Task: estimate the HSE06 result for In2(CO3)3 (R-3c).
Answer: volume 13 Å³ per atom